At the rev-vdW-DF2//r2SCAN+rVV10 level, the reaction RuO4 → RuO3* + O* at a full inhibitor layer of butanethiol (bound by BuSH → C4H9S* + ½ H2; 5.6 per nm²) on bare TiN(100) (1.78 nm² cell) (remark: not checked against measurements; a surface atom is drawn up, over an unknown barrier; other bonds change too; the inhibitors move aside, over an unknown barrier; the reference layer relaxed to a lower form) shows a reaction energy before product desorption, relative to the separated reactants of -3.49 eV.
At the RPBE//rev-vdW-DF2 level, the reaction Ru(CH3)Cp(CO)* → Ru(CH3)(Cp)* + CO* on Ru(0001) (remark: this method puts whole depositions too far uphill) shows a ΔE_r (each adsorbed species calculated separately) of -0.22 eV.
At the r2SCAN+rVV10 level, the reaction [C2H3O2]* + HfCp(NMe2)3 → NMe2* + [C2H3O2]Hf(C5H5)(NMe2)2* (HfCp(NMe2)3 = (cyclopentadienyl)tris(dimethylamido)hafnium) at a full inhibitor layer of acetic acid (bound by AcOH → C2H3O2* + ½ H2; 6.7 per nm²), less one molecule per cell, on Cu (111), bare (A = 1.48 nm² per cell) (remark: not checked against measurements; other bonds change too) shows a reaction energy before product desorption, relative to the separated reactants of -0.41 eV.
According to r2SCAN+rVV10, the reaction Hf(MeCp)2Me2 → Hf(MeCp)2Me* + Me* (Hf(MeCp)2Me2 = dimethylbis(methylcyclopentadienyl)hafnium) on hydroxylated (-111) surface of monoclinic ZrO2, with 4.5 bridging OH groups per nm² (A = 1.33 nm² per cell) (remark: not checked against measurements) has a reaction energy to the adsorbed products relative to the separated reactants (annealed surface) of -1.36 eV.
According to r2SCAN+rVV10, the etch step XeF2(g) → F (on 1 W) + XeF (on 3 W) (XeF2 breaking its Xe-F bond) on bare W(110) (1.13 nm² cell) (remark: not checked against measurements) has a product energy with respect to the separated reactants of -3.53 eV.
According to optB88-vdW//r2SCAN+rVV10, the reaction N-H* + Ru(EtCp)(dmpd) → N-Ru(EtCp)* + Hdmpd (Ru(EtCp)(dmpd) = (2,4-dimethylpentadienyl)(ethylcyclopentadienyl)ruthenium) at a full inhibitor layer of butanal (bound by butanal → C4H8O*; 0.9 per nm²) on a-Si3N4 slab terminated by NH2 (4.3 nm⁻²) and NH (4.3 nm⁻²) (A = 1.16 nm² per cell) (remark: not checked against measurements; its edge-sharing tetrahedra may be unusually reactive; one patch of a glass that a learned potential made; the slab has a lower form) has a reaction energy before product desorption, relative to the separated reactants of -0.69 eV and an overall reaction energy, separated reactants to separated products of 0.43 eV.
At the RPBE//r2SCAN+rVV10 level, the reaction O-H* + O-MoCl4* → (O)2MoCl3* + HCl (later ligand exchange; following O-H* + MoCl5 → O-MoCl4* + HCl; the grafted Mo is bonded to one O and one OH of the surface) on amorphous SiO2 with 4.1 OH per nm² (1.45 nm² cell) (remark: not checked against measurements; one patch of a glass that a learned potential made) shows a net reaction energy to the desorbed, separated products of 0.47 eV, an energy of reaction to the adsorbed products (desorption not included) of 0.67 eV and a product desorption energy of -0.20 eV.
At the rev-vdW-DF2//r2SCAN+rVV10 level, the etch step *IrBr2 + *Br → IrBr3(g) (the Ir is an adatom, and takes Br from the terrace) on Ir(111) with 1.0 Br per nm² on its terrace (1.02 nm² cell) (remark: not checked against measurements) shows an E(adsorbed product, lowest form found) − E(reactant state) of -0.02 eV.
At the rev-vdW-DF2//r2SCAN+rVV10 level, the reaction O-H* + HfI4 → O-HfI3* + HI at a full inhibitor layer of bis(dimethylamino)dimethylsilane (bound by SiMe2(NMe2)2 + H* → SiC4H12N* + C2H7N; 1.7 per nm²) on a-HfO2 with an OH site density of 6.7 sites/nm² (A = 1.19 nm² per cell) (remark: not checked against measurements; includes a rearrangement of the surface; one patch of a glass that a learned potential made; other bonds change too) shows an overall reaction energy, separated reactants to separated products of -1.92 eV.
At the optB88-vdW//rev-vdW-DF2 level, the reaction SiFI* → SiI* + F* on Si-terminated C49-TiSi2(021) (axes a < c < b) (remark: not checked against measurements) shows a ΔE_r (each adsorbed species calculated separately) of -0.16 eV.
According to r2SCAN+rVV10, the reaction Mo(CO)6 → Mo(CO)5* + CO on model native oxide of Cu: Cu2O(100), bridging OH coverage 5.6 per nm² (A = 1.43 nm² per cell) (remark: not checked against measurements) has a reaction energy before product desorption, relative to the separated reactants of -0.34 eV, an overall reaction energy, separated reactants to separated products of 0.19 eV and a by-product desorption energy of 0.52 eV.
According to rev-vdW-DF2, Si3H8(a) → SiH3SiH2SiH2(a) + H(a) on the Si-terminated (10-12) face of NbSi2 (remark: not checked against measurements) has a ΔE_r (each adsorbed species calculated separately) of -0.78 eV.
According to optB88-vdW//r2SCAN+rVV10, the reaction [C2H3O2]* + MoOCl4 → Cl* + [C2H3O2]MoOCl3* at a full inhibitor layer of acetic acid (bound by AcOH + OH* → C2H3O2* + H2O; 5.4 per nm²) on a-Al2O3 with an OH site density of 7.2 sites/nm² (A = 1.11 nm² per cell) (remark: not checked against measurements; one patch of a glass that a learned potential made; other bonds change too; the reference layer relaxed to a lower form; the slab has a lower form) has a reaction energy before product desorption, relative to the separated reactants of 0.34 eV.
At the RPBE//rev-vdW-DF2 level, the reaction Mo(C2H5)Cl3* + H* → MoCl3* + C2H6* on Mo(110) (remark: this method puts whole depositions too far uphill; a bond is so stretched that an adsorbate may be little more than its pieces) shows a ΔE_r (each adsorbed species calculated separately) of 0.46 eV.
At the rev-vdW-DF2 level, the cleavage of chain-like *C6 into *CCCCC and *C on the Si-terminated (111) facet of CoSi2 (chain-C6: a chain of bare carbon atoms) (remark: not checked against measurements; the surface itself rearranges) shows a ΔE_r (each adsorbed species calculated separately) of 0.95 eV.
According to optB88-vdW//rev-vdW-DF2, the reaction SiN* → N* + Si* on Al-terminated Al3Ta(110) (remark: not checked against measurements) has a ΔE_r (each adsorbed species calculated separately) of 0.92 eV.
At the r2SCAN+rVV10//rev-vdW-DF2 level, the reaction C2H4* → 2 CH2* on Si-terminated MnP-type RhSi(011) (axes b < a < c) (remark: not checked against measurements) shows a ΔE_r (each adsorbed species calculated separately) of 0.45 eV.
At the r2SCAN+rVV10//rev-vdW-DF2 level, the reaction Ta(NH2)Cl2* → Ta(HCl)(NH)Cl* on N-terminated ε-TaN(10-11) (remark: this method puts whole depositions too far uphill) shows a ΔE_r (each adsorbed species calculated separately) of 1.74 eV.
According to rev-vdW-DF2, the reaction OH* → H* + O* on Al/Ir-terminated IrAl(110) (remark: not checked against measurements) has a ΔE_r (each adsorbed species calculated separately) of -0.40 eV.
At the rev-vdW-DF2 level, the elementary step CH3CH(CH3)NCHCH* → CH3CH(CH3)N* + C2H2* on NiSi(111) with mixed Ni/Si termination (remark: not checked against measurements) shows a ΔE_r (each adsorbed species calculated separately) of -0.10 eV.
At the HSE06-D3(BJ)//r2SCAN+rVV10 level, the reaction PH2* → PH* + H* (decomposition of an adsorbed fragment; the group's H moves to a surface As atom that is three or more bonds from its site, and its P atom bonds to a surface Ga atom that is two bonds from its site) at two bonded surface atoms (Ga-PH2 and As-H) on otherwise unpassivated GaAs(110) surface (A = 1.35 nm² per surface cell) (remark: not checked against measurements) shows an energy of the products relative to the reactants of 1.37 eV and a ΔE_rxn, product at the best site found of 0.55 eV.
At the r2SCAN+rVV10 level, the etch step (*Si)GeCl3 + *Si-Cl → *Si-*Si + GeCl4(g), where the two that stay were already bonded before the step (GeCl4 leaving, with a neighbour's Cl; once the site has reacted with 2 Cl2) on 2×1-reconstructed Si0.5Ge0.5(100) surface, one Cl per dimer atom (four-coordinate germanium site, initial bond distances 2.17, 2.17 and 2.17 Å to chlorine and 2.52 Å to silicon, 1.22 nm² cell) (remark: this method missed its lab check on desorption; includes the strain of a crowded layer; one random arrangement of the alloy) shows an energy change of reaction through to fully separated products of 0.36 eV and an E_des of the gaseous product of 0.35 eV.
At the optB88-vdW//rev-vdW-DF2 level, the reaction Me-amd* + O* → CH3NC(CH3)NCH2* + OH* on Ni(111) (Me-amd: N,N'-dimethylacetamidinate) (remark: not checked against measurements) shows a ΔE_r (each adsorbed species calculated separately) of 0.07 eV.
At the rev-vdW-DF2//r2SCAN+rVV10 level, the etch step *TiF2 + *F → TiF3(g) (the Ti is an adatom, and takes F from the terrace) on Ti(0001) with 3.4 F/nm² on the terrace (surface area of 1.19 nm² per cell) (remark: not checked against measurements; its electronic state is in doubt; r2SCAN+rVV10's magnetism here may be an artefact) shows a ΔE_rxn before desorption of the products of 0.61 eV and an E(adsorbed product, lowest form found) − E(reactant state) of 0.36 eV.
According to r2SCAN+rVV10, the reaction Ge2H6(g) + Cl* → GeH3* + GeH3Cl(g) (exchange with a surface group; the two bonds swap partners) at a surface Si atom on Si(001)-(2×1):Cl (A = 2.36 nm² per surface cell) (remark: not checked against measurements; other bonds change too; the product isn't quite the equation's) has a reaction energy ΔE, separated reactants → separated products of 1.39 eV and a reaction energy from separated reactants to adsorbed products, before desorption of 1.54 eV.
At the optB88-vdW//rev-vdW-DF2 level, the surface reaction RhCl(PF3)2(ads) + Zn(ads) → Rh(PF3)2(ads) + ZnCl(ads) on Rh(111) (remark: this method puts whole depositions too far uphill) shows a ΔE_r (each adsorbed species calculated separately) of 0.13 eV.